* ordered La2Se2.75S0.25 [Pm]: DFT (LDA) (remark: doubtful: it includes the strain energy of another functional's geometry) E_form -2.06 eV atom⁻¹
* RbNaS [F-43m]: DFT-PBEsol E_form -0.96 eV atom⁻¹
* CaCd3O4 [Pm-3m]: RPA@r2SCAN E_form -1.76 eV atom⁻¹
* Pt2Ni2AgIrAl6 [I4mm]: DFT-HSE06 E_form -0.78 eV atom⁻¹
* Ti3MoGe2 [P-3m1]: SCAN+rVV10 (remark: doubtful: it includes the strain energy of another functional's geometry) E_form -0.59 eV atom⁻¹
* MoW2N6 [C222]: DFT-PBEsol E_form -0.16 eV atom⁻¹
* NbPtGa [F-43m]: DFT-PBEsol E_form -0.60 eV atom⁻¹
* InB3Sb4 [Cm]: OFR2 E_form 0.37 eV atom⁻¹
* Hg8Se3Te5 [P3m1]: PET-OMAD-S (machine-learned potential) E_form -0.15 eV atom⁻¹
* ordered GaAs0.25P0.5Sb0.25 [I-4]: DFT-PBEsol E_form -0.29 eV atom⁻¹
* NbAuAl [P63/mmc]: r2SCAN-L E_form -0.25 eV atom⁻¹
* H2AlBr5 [P1]: HSE06+D3(BJ) E_form -0.90 eV atom⁻¹
* CoNi2Cd3 [P4/mmm]: DFT-r2SCAN E_form 0.24 eV atom⁻¹
* Y2CuIn [Fm-3m]: DFT-r2SCAN E_form -0.41 eV atom⁻¹
* Cd2Ga2O5 [R3m]: DFT-r2SCAN E_form -1.55 eV atom⁻¹
* In2CoNiSb2 [R3m]: r2SCAN+rVV10 E_form -0.11 eV atom⁻¹
* NaBaHgSb [F-43m]: DFT-PBEsol E_form -0.68 eV atom⁻¹
* ordered Sn1.5Ge1.5Pb [R3m]: PET-MAD-S 1.6 (machine-learned potential) E_form 0.12 eV atom⁻¹
* FeRh4Ge3 [P4/mmm]: rev-vdW-DF2 (remark: doubtful: it includes the strain energy of another functional's geometry) E_form -0.25 eV atom⁻¹
* BaCaAgAu2 [I-4m2]: DFT-HSE06 (remark: doubtful: it includes the strain energy of another functional's geometry) E_form -0.56 eV atom⁻¹
* Rh2PdAuNi4Ge4 [I4mm]: DFT (LDA) (remark: doubtful: it includes the strain energy of another functional's geometry) E_form -0.40 eV atom⁻¹
* PtGeSi [Imm2]: DFT-r2SCAN E_form 0.08 eV atom⁻¹
* Mo2TaVC4 [R-3m]: DFT-r2SCAN E_form -0.27 eV atom⁻¹
* NaNdSe2 [R-3m]: DFT-PBEsol E_form -1.63 eV atom⁻¹